Simulation summary

TeO2(101)/ZrN(100) stack by r2SCAN+rVV10 (remark: an idealized interface; this method failed its lab check) -> inverse interface capacitance with frozen ions 1.1 m²/F, added equivalent oxide thickness with frozen ions 0.4 Å
CdTe(110)/Cu3TaS4(110) heterojunction by r2SCAN+rVV10 with HSE06 band edges -> valence offset (film less substrate) 0.47 eV, conduction offset (film less substrate) -1.09 eV